Calculated properties

Formula	Space group	Case	Functional	Remark	Result
α-cristobalite SiO₂(101) (4.9 single silanols per nm²) with adsorbed HCOOH	-	molecularly adsorbed at 0.61 per nm²	r2SCAN+rVV10	this method missed its lab check	adsorption energy, defined as E(adsorbate/surface) − E(surface) − E(free adsorbate) -0.86 eV
ferroelectric LiTaO3	R3c	Cu on Li's site	r²SCAN	-	nearest-neighbour Cu–O distance, charge state +4 1.91 Å; displacement of Cu from the lattice site in charge state +4 0.30 Å; nearest-neighbour Cu–O distance, charge state +3 1.90 Å; displacement of Cu from the lattice site in charge state +3 0.25 Å; nearest-neighbour Cu–O distance, charge state +2 2.01 Å; displacement of Cu from the lattice site in charge state +2 0.22 Å
an O vacancy near the interface of amorphous Hf0.5Zr0.5O2 on amorphous SiO2	-	1.2 Å into the amorphous Hf0.5Zr0.5O2 from interface 1, total charge +1, reaction: H in the O vacancy → the vacancy + H on a nearby anion	r²SCAN	one path at one site in one model; only H's modes are counted; not checked against measurements	zero-point energy correction to the forward activation energy, with hydrogen 0.028 eV; zero-point energy correction to the forward activation energy, with deuterium 0.020 eV; ΔE_ZPE,rev (H) -0.074 eV; zero-point vibrational energy correction to the reverse activation barrier, deuterium isotope -0.053 eV; zero-point energy contribution to ΔE of reaction, with hydrogen 0.102 eV; reaction-energy shift from zero-point motion for ²H 0.072 eV
C₆H₆(ads) on Ru(101̄1)	-	surface cell area 0.93 nm²	r2SCAN+rVV10//rev-vdW-DF2	not checked against measurements	E_ads per adsorbate at 1.1 nm⁻² (average, negative = bound) -3.08 eV; E_ads per adsorbate at 2.2 nm⁻² (average, negative = bound) -2.67 eV; E_ads per adsorbate at 3.2 nm⁻² (average, negative = bound) -2.24 eV
InAs	F4̄3m	hexagonal stacking band of 4 layers on (111), both faces combined, in a supercell with a 56 Å repeat	r²SCAN	not checked against measurements; a shift away from the gap comes only from the repetition	calculated bandgap narrowing -0.001 eV; valence band maximum relative to that of the perfect crystal 0.019 eV; E_CBM − E_CBM(perfect crystal) 0.020 eV
amorphous phase of InGaZnO₄ (270 K/ps quench)	-	O atom (neighbours Ga at 1.89 Å (which has 4 O), Zn at 1.95 Å (3 O), Zn at 2.08 Å (4 O), In at 2.20 Å (6 O); 2.5 Å from the defect) at interstitial H (charge 0; as H on metal; nearest metals Zn at 1.7 Å, Zn at 1.9 Å, In at 2.7 Å, Ga at 2.9 Å and Ga at 3.1 Å)	HSE06 on r2SCAN geometries	a learned potential made the glass; the structure isn't a minimum in HSE06; this form is never the stable one in HSE06	¹⁷O isotropic hyperfine coupling constant -12.5 MHz; ¹⁷O hyperfine tensor eigenvalue closest to zero -0.1 MHz; oxygen-17 principal hyperfine parameter A of intermediate magnitude -0.2 MHz; ¹⁷O HFC tensor principal value of greatest magnitude -37.2 MHz
a free-standing (001) film of 6 cation layers cut from polar orthorhombic (Pca21) HfO2	-	polar axis c, 1×2 cell, with 2 × (OH⁻ added on the positive face and H⁺ added on the negative face), doped with 1 N for O and 1 F for O per 52 Å² cell, dopants in the outermost cation layer at the polarization's positive face	r2SCAN+rVV10	not checked against measurements; includes a lasting rearrangement of the host	mean number of cations bound to F 2; mean fluorine bond length ⟨d⟩ 2.120 Å; mean Bader charge qB of fluorine -0.77 e; mean number of cations bound to NH2 2; mean bond length of NH2 2.25 Å; mean Bader charge of NH2 -0.60 e
InN	-	substitutional arsenic on the indium site (As_In), q = +2, defect density 1×10²⁰ cm⁻³, without phonon-carrier scattering, orientational average	HSE06 (partly with r2SCAN force constants) + T-matrix and Boltzmann transport	the same calculation in r2SCAN missed its lab check on dopants that give free carriers	lattice thermal conductivity at 300 K with defect scattering from the mass difference only 100 W/mK
sapphire (Al₂O₃)	-	substitutional selenium on the oxygen site (Se_O)	r2SCAN with HSE06 band edges	such peaks were too low in GaN	peak photon energy emitted if electron capture by the +1 charge state is radiative 4.42 eV
reaction Mo(N(CH3)2)4* + O* → Mo(CH3NCH2)(N(CH3)2)3* + OH* on Mo(111)	-	-	rev-vdW-DF2	this method puts whole depositions too far uphill	reaction energy relative to isolated adsorbed species, without coadsorbate interactions -0.44 eV
an O vacancy near the interface of amorphous Al2O3 on amorphous In3GaZn2O8	-	2.6 Å into the amorphous In3GaZn2O8 from interface 1, total charge +1, reaction: H in the O vacancy → the vacancy + H on a nearby anion	HISS	one path at one site in one model; an end point may not be fully relaxed; more than one step, with one saddle converged; not checked against measurements	forward activation energy 1.59 eV
an extra Li atom in amorphous SiBCN with 8% H	-	charge +1, mean over cells	r²SCAN	the glass is a bond-switching model	Bader charge of Li at the transition state of migration 0.91 e; N↑ − N↓ at the saddle point of migration 0 Bohr magnetons; dNN(Li) at the migration transition state 1.99 Å; strain energy of the amorphous host at the migration saddle point -0.19 eV
TaNi₂Te₂	Pnma	at the r2SCAN equilibrium geometry, lattice constants ordered b < a < c	LAK + Boltzmann transport with a constant relaxation time	the same calculation in r2SCAN missed its lab check on Hall coefficients for a constant mean free path; without dispersion, so weakly bound layers or chains may lie too far apart; the mean Hall coefficient's sign depends on the scattering that is assumed; so anisotropic that a polycrystal's value can lie far from the mean; numerically unsure, as it hardly conducts in one direction	ordinary low-field Hall coefficient RH for B ∥ a at 295 K (negative for electrons) 1.32 ×10⁻¹⁰ m³/C; ordinary Hall coefficient for B ∥ b and ωcτ ≪ 1 at 295 K (RH < 0 for electrons) -5.21 ×10⁻¹⁰ m³/C; RH (ordinary, B → 0, B ∥ c, T = 295 K, negative if electron-like) 6.97 ×10⁻¹⁰ m³/C; ordinary Hall coefficient R0 in the weak-field limit at 295 K, averaged over directions (negative for electron-like carriers) 1.03 ×10⁻¹⁰ m³/C
oxygen interstitial defect in amorphous In-Ga-Zn oxide of metal composition In:Ga:Zn = 2:1:2	-	at a site where it rests at charge 0 as a peroxide ion, with O bonded to Zn at 1.99 Å, Zn at 2.05 Å, and O bonded to Ga at 2.10 Å, In at 2.24 Å, Zn at 2.25 Å, Fermi level at the conduction band minimum, against ½O2	HSE06	a learned potential made the glass; not checked against measurements, and a related check on crystals missed; a single hole may be bound too weakly; one site in one model	formation energy of the defect in the -1 charge state 0.68 eV
amorphous InGaO_x (In/Ga = 3/1)	-	O atom (bonded to 3 In at 2.14 to 2.18 Å), undefected host, quenched structure no. 4	r²SCAN	such values missed their lab check; a learned potential made the glass	¹⁷O QCC (C_Q) 4.97 MHz; EFG asymmetry parameter η 0.15
surface step WF* + H* → W* + HF* over Si-terminated WSi₂(112) (tetragonal phase)	-	-	rev-vdW-DF2	a much lower path may exist	transition-state W–F bond length for the bond being broken 3.25 Å; F-H bond length in the transition state (forming bond) 1.22 Å; abs(ν_imag) at the TS, rigid slab 1105 cm^-1; net Bader charge of the adsorbate at the transition state -0.51 e; ZPE difference between transition state and initial state -0.11 eV
bare W(110)	-	reaction Ta(NtBu)(NMe2)3 → Ta(NtBu)(NMe2)2* + NMe2* (Ta(NtBu)(NMe2)3 = (tert-butylimido)tris(dimethylamido)tantalum) at a full inhibitor layer of butanethiol (bound by BuSH → C4H9* + S* + ½ H2; 2.7 per nm²), less one molecule per cell,, 1.48 nm² cell	optB88-vdW//r2SCAN+rVV10	not checked against measurements; the inhibitors move aside, over an unknown barrier	reaction energy to the adsorbed products, relative to the separated reactants -1.26 eV
the gas-phase dissociative ionization e⁻ + SiH2(OMe)2 → SiH2(OMe)⁺ + OCH3 + 2 e⁻	-	-	B2GP-PLYP-D3(BJ)//ωB97X-D3(BJ)	not checked against measurements	0 K thermochemical threshold energy 11.95 eV
Ti₃AlC(001)/a-HfO₂/Ti₃AlC(001) stack	-	C atom (bonded to 5 Ti at 2.06 to 2.10 Å and 1 Al at 2.07 Å; bonded to the added Al; 1.9 Å into the electrode from the electrode's outer plane) at Al on Ti's site (in the electrode's outer plane) in a stack	r2SCAN ΔSCF	atoms' shifts narrowly missed their lab check; one small model of the interface; the stack's own moments are left out	EB(C 1s) relative to EF, calibrated to one measured peak 282.16 eV; C 1s XPS chemical shift from the mean line of the electrode interior in the defect-free stack 0.07 eV
otherwise chlorine-covered silicon (001)-(2×1) surface	-	reaction GeH3CH3(g) → GeH2CH3* + H* (dissociative adsorption) at the two atoms of one dimer (bare Si and bare Si), 2.36 nm² surface cell	r2SCAN+rVV10	not checked against measurements	pre-reaction adsorption energy, negative when bound -0.83 eV; energy of the product relative to the separated reactants -2.66 eV
perovskite-type SrCeO₃	-	Pnma, stress-free, axes apc ≤ bpc ≤ cpc	PBEsol	-	lattice parameter a 4.273 Å; cell parameter along the b axis 4.280 Å; cell parameter along the c axis 4.280 Å; Vf.u. 78.26 Å³
bare Rh(111)	-	surface Rh atom (bonded to H and 9 Rh, and to S of the adsorbate; 0.1 Å above the adsorbate-free surface's top heavy atom) beside reacted BuSH (split into C4H9S (on Rh) and H (on Rh)), coverage 1.01 per nm²	PBEsol ΔSCF on r2SCAN+rVV10 geometries	its lab check passed, but had no case like this; other products may be lower	EB(Rh 3d5/2) (EF = 0, calibrated to one experimental line) 307.09 eV; rhodium 3d5/2 core-electron binding energy shift (ΔCEBE) from the same level in the substrate -0.13 eV
SiO₂/Si(001) (model 3)	-	Si dangling bond (backed by three Si, a centre of the Pb family) near the interface, z = 0.9 Å into Si, with z = 0 at interface 1	HSE06	one site in one model	net spin magnetic moment in charge state 0 1 Bohr magnetons; d_min of the Si atom (bond to Si, q = 0) 2.3 Å; IAO-based partial atomic charge on Si at total charge 0 -0.08 e; peak single-atom spin from Hirshfeld population analysis, on Si, in the 0 charge state 0.57 Bohr magnetons
Mo(CO)₆ on the clean rutile TiO₂(110) surface	-	molecularly adsorbed at 0.87 per nm²	ωB97M-V//r2SCAN+rVV10	not checked against measurements; depends on the slab's thickness	adsorption energy, defined as E(adsorbate/surface) − E(surface) − E(free adsorbate) -0.94 eV
Mo(PF₃)₆ on the Si-precovered (15.7 atoms nm⁻²), Si-terminated tetragonal MoSi₂(112) surface	-	surface cell area 1.65 nm²	rev-vdW-DF2	the surface itself rearranges; the layer rearranges into a lower form than its reference; the search may have missed a lower arrangement of the layer; the layer is metastable	q_ads (Bader) -0.13 e; adsorption-induced work function shift Δφ 0.19 eV; ω_max of the adsorbate (harmonic) 907 cm^-1
CuAu-I ordered InGaAs2	P-4m2	interstitial Ni, an ordered alloy, in the lowest form on its migration path	r²SCAN	a rival form or path lies close; not checked against measurements	lowest eigenvalue of the elastic dipole tensor in charge state 0 (positive for lattice expansion) 0.0 eV; intermediate principal elastic dipole component, charge 0 (sign convention: positive = expansive) 3.0 eV; highest principal component of the elastic dipole tensor, P_max (charge state 0, positive for expansion of the host) 5.6 eV
amorphous Si:H at 10 at.% H concentration (cell composition H₁₂Si₁₀₈)	-	reaction Si-Si + HF → Si-F + H-Si of one molecule with one Si-Si bond, at a 2.36 Å bond chosen as representative, where the Si under attack is bound to 4 Si and the departing Si to 4 Si, the latter's back bonds at 88°, 102° and 111° to the bond	r2SCAN+rVV10	a learned potential made the glass; other bonds change too; some cells of the glass have a lower form	ZPE correction to the reaction energy (from the gas-phase molecule and pristine glass) -0.01 eV
isolated Ir adatom on Cu(110)	-	-	transition-state theory on PBEsol with r2SCAN+rVV10's prefactor	the same calculation in r2SCAN+rVV10 missed its lab check on barriers; the adatom is metastable, as it's lower once it enters or rearranges the surface	adatom hop rate per path along the easy diffusion direction at 25 °C 1800 s⁻¹; adatom hop rate per path along the easy diffusion direction at 100 °C 120000 s⁻¹; adatom hop rate per path along the easy diffusion direction at 250 °C 1.4e+07 s⁻¹; adatom hop rate per path along the easy diffusion direction at 400 °C 2e+08 s⁻¹
Si–Si bond rupture in aqueous medium with HF₂⁻ as the etching species (silicon represented by the cluster Si(OH)F₂–SiH₃)	-	microsolvated by 3 extra waters, 1 mol/L etchant, associative route	r2SCAN-D4/SMD//B3LYP-D4	this method missed its lab check	G_rel of the reactant complex (RC) at 25 °C, with the infinitely separated reactants set to zero 9.9 kJ mol⁻¹; Gibbs energy of activation for TS1 measured from the separated reactants (Si-F formation and H transfer, 25 °C) 18.8 kJ mol⁻¹; G_rel of the 1st intermediate (adduct, T = 25 °C, referenced to separated reactants) -7.1 kJ mol⁻¹; relative Gibbs energy of TS2 at 25 °C (forming Si–F bond, 3 H transfers, separated reactants = 0) 28.9 kJ mol⁻¹; Gibbs free energy of the second intermediate (adduct) relative to the separated reactants at 25 °C -13.3 kJ mol⁻¹; Gibbs energy of the third transition state relative to the separated reactants (Si-Si breaks, 25 °C) 43.6 kJ/mol
near-interfacial V_O in an amorphous Al₂O₃/InGaZnO₄ bilayer, both layers amorphous	-	at a depth of 1.6 Å in amorphous InGaZnO₄ from interface 2, with 2 In and 2 Zn nearest neighbors	r²SCAN	one site in one model; one charge is only metastable; the glass itself may hold the carrier; includes a wider rearrangement of the stack; not converged with the cell's size; a lower structure may be missing; the same calculation in HSE06 missed its lab check	thermodynamic charge-state transition energy (+2/+1) measured from the valence band top of amorphous InGaZnO₄ 2.32 eV; thermodynamic charge-state transition energy (+2/0) measured from the valence band top of amorphous InGaZnO₄ 1.86 eV
As dangling bond (backed by two Ga and one As) near the interface of Al2O3 on As-terminated GaAs(001)	-	1.2 Å into the GaAs from interface 1, the upper As-terminated (001) face of GaAs against Al2O3, total charge +1, reaction: As-H + H in a bond of the channel → bare As + H2	HSE06	one path at one site in one model; a route with other bond changes is lower; the bonds that change differ from those named; an end point may not be fully relaxed; not checked against measurements	forward activation energy 2.15 eV; reverse reaction barrier 0.66 eV
gas-phase negative ion formation via e⁻ + SiHFClBr → SiHClBr⁻ + F	-	-	CCSD(T)//ωB97X-D3(BJ)	not checked against measurements	0 K thermochemical threshold energy 4.15 eV